First-principles data

compound; space group; method; remark; energy of mixing from LaSe and YSe in the Fm-3m structure [meV/atom]
LaSe2Y; No. 123; DFT-PBE; doubtful: it includes the strain energy of another functional's geometry; 36.93